Task: estimate the r²SCAN result for Ba₂SiSb₆ (space group P2₁/m).
Answer: theoretical density 5.50 g/cc, ΔE vs. competing phases 124 meV per atom and cohesion energy 3.16 eV per atom

Q: What does r²SCAN+rVV10 give for VBSeS₃ (space group C2/m)?
A: The theoretical density is 3.56 g/cc, the ΔE vs. competing phases is 22 meV per atom, the cohesion energy is 4.56 eV per atom and the density of states at the Fermi energy is 0.18 per eV per atom.

Q: What does r²SCAN give for CaGeO₄ (space group P1)?
A: The theoretical density is 3.44 g/cc, the ΔE vs. competing phases is 68 meV per atom and the cohesion energy is 4.94 eV per atom.

Q: What does r²SCAN+rVV10 give for Pt₂Rb₉C₄I₅ (space group C2/m)?
A: The theoretical density is 3.95 g/cc, the ΔE vs. competing phases is 42 meV per atom and the cohesion energy is 3.77 eV per atom.

Task: estimate the r²SCAN result for AgZr₂B₃ (space group P-3m1).
Answer: theoretical density 7.03 g/cc, ΔE vs. competing phases 42 meV per atom, cohesion energy 6.25 eV per atom and density of states at the Fermi energy 0.34 per eV per atom

Q: What does r²SCAN give for RbN (space group P-62m)?
A: The theoretical density is 3.50 g/cc, the ΔE vs. competing phases is 120 meV per atom and the cohesion energy is 2.79 eV per atom.

Task: estimate the r²SCAN result for CoFeTb₂C₂ (space group P4₂/mcm).
Answer: theoretical density 8.06 g/cc, ΔE vs. competing phases 34 meV per atom and density of states at the Fermi energy 0.20 per eV per atom

Q: What does r²SCAN give for PdCa₂Si (space group Pmc2₁) (NSP calculation)?
A: The theoretical density is 3.61 g/cc, the cohesion energy is 3.90 eV per atom and the density of states at the Fermi energy is 0.509 per eV per atom.

Task: estimate the r²SCAN result for Mo₉Ge (space group P2₁/c).
Answer: theoretical density 10.04 g/cc, ΔE vs. competing phases 55 meV per atom, cohesion energy 5.46 eV per atom and density of states at the Fermi energy 0.46 per eV per atom

Task: estimate the r²SCAN result for RuY₃GdI₅ (space group P1).
Answer: theoretical density 5.46 g/cc, ΔE vs. competing phases 11 meV per atom, cohesion energy 4.16 eV per atom and density of states at the Fermi energy 0.19 per eV per atom

Q: What does r²SCAN give for Y3Ge (space group Pnma)?
A: The theoretical density is 4.95 g/cc, the cohesion energy is 4.65 eV per atom and the density of states at the Fermi energy is 0.408 per eV per atom.

Q: What does r²SCAN give for Rh₅VMg₂B₂ (space group P4/mbm)?
A: The theoretical density is 8.31 g/cc, the ΔE vs. competing phases is 4 meV per atom, the cohesion energy is 5.35 eV per atom and the density of states at the Fermi energy is 0.27 per eV per atom.

Q: What does r²SCAN give for RuGa₂O₆ (space group Pbcn)?
A: The theoretical density is 6.20 g/cc, the ΔE vs. competing phases is 67 meV per atom, the cohesion energy is 4.72 eV per atom and the density of states at the Fermi energy is 0.11 per eV per atom.

Q: What does r²SCAN give for V2WO8 (space group Cm)?
A: The theoretical density is 4.81 g/cc, the ΔE vs. competing phases is 25 meV per atom and the cohesion energy is 6.03 eV per atom.

Task: estimate the r²SCAN result for HfW2O6 (space group Pbcn).
Answer: theoretical density 10.39 g/cc, ΔE vs. competing phases 46 meV per atom, cohesion energy 6.99 eV per atom and density of states at the Fermi energy 0.09 per eV per atom

Q: What does r²SCAN give for InNiC (space group P4₂/mmc)?
A: The theoretical density is 7.18 g/cc, the ΔE vs. competing phases is 872 meV per atom, the cohesion energy is 4.16 eV per atom and the density of states at the Fermi energy is 0.64 per eV per atom.